Computed values

[DFT-r2SCAN] the (33-68)[1-100] symmetric tilt grain boundary in hcp Ru: shortest Ru-Ru distance = 2.28 Å
[ωB97X-D3(BJ)] gas-phase abstraction Ir(EtCp)(chd) + CH3 → Ir(cyclo[C(CHCH3)CHCHCHCH])(chd) + CH4, chd: 1,3-cyclohexadiene: activation entropy at 298 K and 1 bar (from separated reactants, doublet path) = -136.7 J/(mol K), zero-point contribution to the activation enthalpy (from separated reactants, doublet path) = -3.6 kJ/mol
[optB88-vdW//rev-vdW-DF2] CH3C(C)(CH3)NH2 adsorbed on Ni(111) (remark: the same calculation in rev-vdW-DF2 missed its lab check): formation energy (against CH4(g), NH3(g) and H2(g)) = 2.57 eV
[PBE0-D3(BJ)/SMD//B3LYP-D4] reaction of H3O⁺(aq) with the WO3 model cluster WO2(OH)-OWO2OH that hydrolyzes the W–O bond, hydrolysis reaction, 3 additional explicit waters, etchant concentration 1 mol/L (remark: this method missed its lab check; the change with temperature is unreliable; probably too high, as the hydronium must stay beside the bond; the metal has fewer neighbors than in many solids, so may react far more easily than its film; the metal may hold too few waters; ωB97M-V's barriers on metals are below measured ones; forms with a further bridge, which can be much lower, were left out): log10 of the Eyring rate per bond in s⁻¹ (80 °C, 1 mol/L of etchant) = 3.2, log10 of the Eyring rate per bond in s⁻¹ (160 °C, 1 mol/L of etchant) = 2.9
[r2SCAN ΔSCF on r2SCAN+rVV10 geometries] hydroxylated α-Al2O3(0001), with 15.3 bridging OH per nm², surface O atom (bonded to H and 2 Al, and to Hf of the adsorbate; donating 2 H bonds to O; level with the adsorbate-free surface's top heavy atom; O-Al 1.86 to 2.09 Å, O-adsorbate Hf 2.25 Å) beside the adsorbed product of the step O-H* + HfI4 → O-HfI3* + HI, coverage 0.73 per nm² (remark: its lab check passed, but had no case like this; the product may have lower forms): core-level O 1s binding energy (from the vacuum level of the adsorbate-free surface, calibrated to one measured line) = 535.95 eV, core-level O 1s binding-energy shift (relative to the substrate's own line) = 1.71 eV, initial-state part of the O 1s shift (relative to the substrate's own line) = 1.47 eV, final-state (screening) part of the O 1s shift (relative to the substrate's own line) = 0.24 eV
[HISS + transition-state theory with r2SCAN prefactors] V_O in a-In-Ga-Zn-O (In:Ga:Zn = 2:3:1), realization no. 5 of the 174-atom cell (remark: a learned potential made the glass; not checked against measurements): log10 of the defect's diffusivity in cm²/s (at 100 °C, Fermi level at the conduction band minimum, with trapping at charge 0) = -24.1, log10 of the defect's diffusivity in cm²/s (at 200 °C, Fermi level at the conduction band minimum, with trapping at charge 0) = -19.2, log10 of the defect's diffusivity in cm²/s (at 300 °C, Fermi level at the conduction band minimum, with trapping at charge 0) = -16.1, log10 of the defect's diffusivity in cm²/s (at 400 °C, Fermi level at the conduction band minimum, with trapping at charge 0) = -13.9
[B3LYP-D4/C-PCM] the transition state in the aqueous cleavage of the Ge-H bond of GeH(GeH3)2-H (a cluster model of germanium) by HF, 1 further explicit water, etchant at 1 mol/L, direct path with no adduct; at this point: Ge-F forms, Ge-H breaks and H transfer: Ge-H distance (bond to the leaving group) = 2.153 Å, magnitude of the imaginary frequency = 394 cm-1
[r2SCAN-D4/SMD//B3LYP-D4] attack of the F⁻ ion on Si(SiH3)3–Br (a cluster mimicking halogen-etched silicon) with Si–Br bond cleavage under aqueous conditions, extra explicit waters: 3, etchant: 1 M, mechanism: associative (remark: this method missed its lab check; no saddle was found, so a constrained structure stands in for it; in ωB97M-V/SMD it lies below a neighboring minimum, so is no barrier from that side): Gibbs energy of the first transition state relative to the separated reactants (Si-F forms, 25 °C) = 36.3 kJ/mol
[DFT-r2SCAN] the asymmetric 56.4° tilt grain boundary about [111], (-5 9 -4)/(-18 7 11) in fcc Ir (remark: may depend on the cell's size): radius of the largest interstitial hole, to the nearest nucleus = 2.25 Å
[r2SCAN+rVV10] SiMe3(NMe2) adsorbed on bare Ti(0001), coverage 0.84 per nm², reacted: split into SiC5H14N (on Ti) and H (on Ti), 1 C-H bond opened (remark: this method missed its lab check; the slab's magnetism is unchecked; the slab's magnetism is probably much exaggerated; other products may be lower): reactive adsorption energy from the gas (negative if exothermic) = -2.69 eV
[r2SCAN+rVV10] Mo(C6H6)2 on an otherwise clean Mo(110) surface, adsorbed as the whole molecule, 0.89 per square nanometre (remark: partly dissociated, with a bond stretched by over 18%; at best metastable, as a reacted form is lower in r2SCAN+rVV10): net Bader charge on the adsorbate = -1.54 e, work function change on adsorption = -1.58 eV
[B2GP-PLYP-D3(BJ)//ωB97X-D3(BJ)] gas-phase ion-pair formation e⁻ + SnH3(NEt2) → SnH3⁻ + NEt2⁺ (rearranged) + e⁻ (remark: not checked against measurements): thermochemical threshold energy at 0 K = 5.83 eV
[scalar-relativistic MP2] F–Rh pair (neutral atoms, isolated), state: lowest found, energy reference: free atoms (remark: not checked against measurements): interaction energy (1.3 Å apart) = 6.818 eV, interaction energy (1.4 Å apart) = 2.064 eV, interaction energy (1.5 Å apart) = -0.958 eV, interaction energy (1.6 Å apart) = -2.692 eV
[G0W0@r2SCAN + r2SCAN relaxation energies] alpha-beryllium oxide, Cu substitutional on Be (CuBe) (remark: less sure for a partly filled d or f shell; the host's gap may be too narrow; not converged with the cell's size; not checked against measurements): transition level above valence band (0/-1) = 5.41 eV
[r2SCAN+rVV10//PBE0-D3(BJ)] gas-phase reaction Al(iPr-amd)(C2H5)2 → Al(CH3CH(CH3)NC(CH2)NCH(CH3)CH3)(C2H5) + C2H6, iPr-amd: N,N'-diisopropylacetamidinate (remark: not checked against measurements): reaction enthalpy at 298 K = 138.3 kJ/mol
[r2SCAN+rVV10] free-standing brookite TiO2(100) slab with 6 cation layers, orientation given for a 9.2 × 5.4 × 5.1 Å bulk cell, each surface with 1 NH in place of 1 O per 28 Å² (remark: not checked against measurements; sensitive to the arrangement of H; the k-mesh can miss a band edge): electron affinity (from the bulk band edge, mean of both faces) = 4.24 eV